{"formula": "rutile-type IrO2", "case": "Sb on the Ir site, 25% Sb", "xc": "GGA-PBEsol", "lattice constant a [Å]": 4.549, "lattice constant c [Å]": 3.177, "mean distance from the doped site to its 6 nearest neighbours [Å]": 2.017, "change in volume per atom [%]": 3.809}
{"formula": "GaB3P4", "sg": "P-43m", "xc": "GGA-PBE", "lattice constant a [Å]": 4.798}
{"formula": "TiSiO4", "sg": "Cmmm", "case": "F on the O site (next to 2 Si and 1 Ti), 6.25% F", "xc": "GGA-PBE", "lattice constant a [Å]": 6.236, "lattice constant b [Å]": 6.427, "lattice constant c [Å]": 2.813, "mean distance from the doped site to its 3 nearest neighbours [Å]": 2.080, "change in volume per atom [%]": 0.886}
{"formula": "HfO2", "case": "(001) thin film, about 8 Å thick", "xc": "GGA-PBE", "lattice constant a [Å]": 6.896, "lattice constant b [Å]": 6.896, "mean distance to the nearest neighbour [Å]": 2.005, "height between the outermost atoms [Å]": 6.379}